DFT results

| Crystal | Space group | System | Functional | Volume [Å³/atom] |
|---|---|---|---|---|
| CdHgSeTe | R3m | at 1 GPa | DFT-PBE | 32 |